DFT results

tetragonal Au2CdSnTe4 (I-42m) / HSE12s / mean density of states in a window of roughly ±0.2 eV centred on E_F 0.018 states/eV per atom
Ca2Ag2Al (Immm) / HSE12s / mean density of states in a window of roughly ±0.2 eV centred on E_F 0.388 states/eV per atom
trigonal Rh3PdGa2 (P-3m1) / r2SCAN meta-GGA / mean density of states in a window of roughly ±0.2 eV centred on E_F 0.638 states/eV per atom
tetragonal HfPtPd2 (P4/mmm) / mBEEF / mean density of states in a window of roughly ±0.2 eV centred on E_F 0.127 states/eV per atom
tetragonal CaRhGe3 (I4mm) / optB88-vdW / mean density of states in a window of roughly ±0.2 eV centred on E_F 0.350 states/eV per atom
Ti5Te (Cmmm), at 8 GPa / optB88-vdW / mean density of states in a window of roughly ±0.2 eV centred on E_F 1.398 states/eV per atom
rhombohedral Ba2SiAl (R3m) / HSE06 hybrid DFT (remark: doubtful: the cell's symmetry or starting geometry may have kept it from a lower structure) / mean density of states in a window of roughly ±0.2 eV centred on E_F 0.863 states/eV per atom / average v_F 3.880 10⁵ m/s
hexagonal ScTe (P63/mmc) / MS2 / mean density of states in a window of roughly ±0.2 eV centred on E_F 0.529 states/eV per atom